Computed values

PhEt adsorbed on Ru(10-15), PhEt: ethylbenzene; detailed balance with unit sticking on RPBE//rev-vdW-DF2 (remark: the same calculation in rev-vdW-DF2 missed its lab check on binding energies); log10(kd/s⁻¹) for desorption at 200 °C: 10.3; log10(kd/s⁻¹) for desorption at 300 °C: 11.7; log10(kd/s⁻¹) for desorption at 400 °C: 12.6
CH3CCH on Al/Ir-terminated IrAl(110); detailed balance with unit sticking on rev-vdW-DF2 (remark: this method missed its lab check on binding energies); log10(kd/s⁻¹) for desorption at 200 °C: -10.2; log10(kd/s⁻¹) for desorption at 300 °C: -5.4; log10(kd/s⁻¹) for desorption at 400 °C: -2.0
adsorbed MoOBr2 on Mo(111); detailed balance with unit sticking on r²SCAN+rVV10//rev-vdW-DF2 (remark: the same calculation in rev-vdW-DF2 missed its lab check on binding energies); log10(kd/s⁻¹) for desorption at 200 °C: -54.4; log10(kd/s⁻¹) for desorption at 300 °C: -41.7; log10(kd/s⁻¹) for desorption at 400 °C: -32.7
HCN adsorbed on Cu(111); detailed balance with unit sticking on r²SCAN+rVV10//rev-vdW-DF2 (remark: the same calculation in rev-vdW-DF2 missed its lab check on binding energies); log10(kd/s⁻¹) for desorption at 200 °C: 9.8; log10(kd/s⁻¹) for desorption at 300 °C: 10.6; log10(kd/s⁻¹) for desorption at 400 °C: 11.2
SiCl2F2 adsorbed on Si-terminated C49-TiSi2(021) (axes a < c < b); detailed balance with unit sticking on optB88-vdW//rev-vdW-DF2 (remark: the same calculation in rev-vdW-DF2 missed its lab check on binding energies); log10(kd/s⁻¹) for desorption at 200 °C: 12.5; log10(kd/s⁻¹) for desorption at 300 °C: 13.0; log10(kd/s⁻¹) for desorption at 400 °C: 13.4
Nb(CH3)3Cl2(ads) on NbSi2(10-12) with Si termination; detailed balance with unit sticking on rev-vdW-DF2 (remark: this method missed its lab check on binding energies); log10(kd/s⁻¹) for desorption at 200 °C: 4.0; log10(kd/s⁻¹) for desorption at 300 °C: 7.0; log10(kd/s⁻¹) for desorption at 400 °C: 9.1
NH3 on Al-terminated gamma-TiAl(110); detailed balance with unit sticking on rev-vdW-DF2 (remark: this method missed its lab check on binding energies); log10(kd/s⁻¹) for desorption at 200 °C: 6.7; log10(kd/s⁻¹) for desorption at 300 °C: 8.1; log10(kd/s⁻¹) for desorption at 400 °C: 9.0
adsorbed CH2CCH2 on Ir(111); detailed balance with unit sticking on optB88-vdW//rev-vdW-DF2 (remark: the same calculation in rev-vdW-DF2 missed its lab check on binding energies); log10(kd/s⁻¹) for desorption at 200 °C: -8.1; log10(kd/s⁻¹) for desorption at 300 °C: -3.6; log10(kd/s⁻¹) for desorption at 400 °C: -0.4
AlF3 adsorbed on W(110); detailed balance with unit sticking on RPBE//rev-vdW-DF2 (remark: the same calculation in rev-vdW-DF2 missed its lab check on binding energies); log10(kd/s⁻¹) for desorption at 200 °C: 3.3; log10(kd/s⁻¹) for desorption at 300 °C: 5.6; log10(kd/s⁻¹) for desorption at 400 °C: 7.1
SiBr3N(CH3)2(ads) on TaSi2(10-12) with Si termination; detailed balance with unit sticking on optB88-vdW//rev-vdW-DF2 (remark: the same calculation in rev-vdW-DF2 missed its lab check on binding energies); log10(kd/s⁻¹) for desorption at 200 °C: 9.3; log10(kd/s⁻¹) for desorption at 300 °C: 10.8; log10(kd/s⁻¹) for desorption at 400 °C: 11.9
SiF4 adsorbed on Ni/Si-terminated NiSi(111); detailed balance with unit sticking on r²SCAN+rVV10//rev-vdW-DF2 (remark: the same calculation in rev-vdW-DF2 missed its lab check on binding energies); log10(kd/s⁻¹) for desorption at 200 °C: 12.5; log10(kd/s⁻¹) for desorption at 300 °C: 12.8; log10(kd/s⁻¹) for desorption at 400 °C: 12.9
Ni(EtCp)2 adsorbed on Al/Ni-terminated NiAl(110); detailed balance with unit sticking on rev-vdW-DF2 (remark: this method missed its lab check on binding energies); log10(kd/s⁻¹) for desorption at 200 °C: 8.6; log10(kd/s⁻¹) for desorption at 300 °C: 10.3; log10(kd/s⁻¹) for desorption at 400 °C: 11.5